Q: What does v2-sregTM give for tetragonal Pd<sub>5</sub>HgAs (space group P4/mmm, #123)?
A: The electronic density of states near the Fermi level (within about 0.4 eV) is 0.441 states/eV per atom.